Compound & Case & Functional & Remark & Result \\
\hline
In-Zn-O in the amorphous phase (In:Zn at. ratio 1:2) & Zn atom (bonded to 4 O; 3.22 Å from the defect) at an O vacancy with one H 3.9 Å away (charge -1; as H on metal; the missing O was bonded to 1 In and 3 Zn; the metals nearest to the vacant site are In at 1.7 Å, Zn at 1.8 Å, In at 2.4 Å, In at 2.5 Å and Zn at 3.2 Å) & HSE06 on r²SCAN geometries & such values missed their lab check; a learned potential made the glass; it may ionize in a larger cell; metals trap two of the electrons, and in HSE06 such forms are almost never as stable as charge +1; includes a lasting rearrangement of the glass & C_Q (e²qQ/h) of ⁶⁷Zn 17.5 MHz \\
Ga-Zn-O in the amorphous phase (Ga:Zn at. ratio 1:5) & Zn atom (bonded to 4 O; 3.40 Å from the defect) at an O vacancy (charge +2; the missing O was bonded to 4 Zn; nearest metals Zn at 2.1 Å, Zn at 2.4 Å, Zn at 2.5 Å, Zn at 2.5 Å and Zn at 3.0 Å) & DFT (r2SCAN) & such values missed their lab check; a learned potential made the glass & C_Q (e²qQ/h) of ⁶⁷Zn -16.8 MHz; asymmetry parameter of the nuclear quadrupole interaction 0.74 \\
Ga-Zn-O in the amorphous phase (Ga:Zn at. ratio 1:2) & Zn atom (bonded to 4 O; 3.80 Å from the defect) at an O vacancy holding two H (charge +2; as one H on metal and a hydroxyl; the missing O was bonded to 1 Ga and 3 Zn; nearest metals Ga at 1.7 Å, Zn at 2.3 Å, Zn at 2.8 Å, Zn at 3.0 Å and Zn at 3.4 Å) & DFT (r2SCAN) & such values missed their lab check; a learned potential made the glass & C_Q (e²qQ/h) of ⁶⁷Zn -17.4 MHz; asymmetry parameter of the nuclear quadrupole interaction 0.69 \\